MACE-MPA-0 (machine-learned potential) gives ordered YScIn₀.₅Ga₀.₅N₃ (C2) a volume of 12.8 Å³/atom.
PBEsol predicts that WMo₂(0001) (P-3m1) (13.6 Å film) has a work function Φ of 4.15 eV.
PBEsol gives Ag2Cu2Al (I4mm) a density of states N(E) averaged over approximately E_F ± 0.2 eV of 0.260 states/eV per atom, a G_H of 38.15 GPa, a Hill-averaged Young's modulus of 104.2 GPa, an elastic stiffness constant C11 of 154.5 GPa, an elastic stiffness constant C12 of 111.1 GPa and an elastic stiffness constant C13 of 123.4 GPa.
Experiment gives TiO2 (rutile, P42/mnm) an electron affinity of 3.9 eV (approximate). PBE predicts that TiO₂(0 1 0) (Pnma) (5.6 Å film) has an E_vac − E_CBM of 4.56 eV.
PET-MAD-S 1.6 (machine-learned potential) gives Ge₃Si₁₂P (P1) (far pair) a pair interaction energy (negative = attractive) of 0.197 eV.
r2SCAN gives a (1 1 0)-oriented surface of tiemannite (HgSe) (4.3 Å film) an E_vac − E_CBM of 4.18 eV.
PBE gives Vac_Ga× (site 2 of 6) in Ga₆PAs₃Sb₂ (P3m1) (36-atom cell, from the pure elements) a formation energy of 1.43 eV.
LDA gives Sb substituting for S in InAlS3 (R3c) (1 in 18) (remark: doubtful: it includes the strain energy of another functional's geometry) a substitution energy E_sub of 3.00 eV.
PBE predicts that TaSbO₄F₂ (I-42m) has an electron band mass of 0.43 mₑ.
HSE06 gives Li₃PSeS₃ (Cm) a calculated max. energy gap near E_F of 3.685 eV and a calculated occupied-unoccupied gap of 3.685 eV.
PBEsol+D3(BJ) predicts that a free-standing 2D crystal of GaTeCl (Pnnm) (1 layer) has an ionization potential of 6.33 eV.
r2SCAN gives Ti₂ZrCN₂ (I4mm) a volume of 10.7 Å³/atom.
r2SCAN predicts that the (11-20) surface of Cs2PtC2 (P-3m1) (5.8 Å film) has an ionization potential of 1.03 eV.
PBEsol gives ordered Ge₂.₅Si₁.₅C(11-20) (R3m) (3.6 Å film) an E_surf of 0.65 J/m².
PBEsol gives AlIn2GaTe3Se (Immm) a density of states N(E) averaged over approximately E_F ± 0.4 eV of 0.373 states/eV per atom.
PBE gives Si₂CGe (R3m) a density of states N(E) averaged over approximately E_F ± 0.2 eV of 0.239 states/eV per atom and an average v_F of 8.147 10⁵ m/s.
MACE-MPA-0 (machine-learned potential) predicts that Ta_Zr (site 1 of 2) in ordered ZrGe₀.₅Si₀.₅O₄ (I-4) (1 in 4) has a substitution energy E_sub of 1.73 eV.
PBE predicts that vanadium on the molybdenum site in a sheet of ordered W₀.₅Mo₀.₅S₂ (under +2% of biaxial strain in its plane, 16.7% V) (remark: doubtful: the k-mesh, or the interpolation on it, may be too coarse) has a net spin magnetic moment per cell of 0.500 μB and a largest single-site spin moment (m_max) of 0.217 μB.
r2SCAN+rVV10 gives a sheet of W3NbSe2Te6 (Pm) (2 layers) (remark: doubtful) a work function Φ of 4.58 eV.
PBE+U predicts that CdMnCl₄ (P2/m) has a largest single-site spin moment (m_max) of 4.643 μB.
r2SCAN+SOC gives PtNiSi₂(0 1 0) (Pmc2₁) (5.8 Å film) a work function Φ of 4.78 eV.
LDA gives L10 AuCu(1 1 0) (P4/mmm) (12.3 Å film) (remark: doubtful) a density of states N(E) averaged over approximately E_F ± 0.2 eV of 0.267 states/eV per atom.
PBE predicts that Ti₃Pt₃Ge₂Si (P3m1) has a ΔE_f of -0.88 eV per atom.
PW91 gives double perovskite Ba₂YNbO₆(1 1 0) (11.9 Å film) (remark: doubtful: it includes the strain energy of another functional's geometry) an E_surf of 1.33 J/m².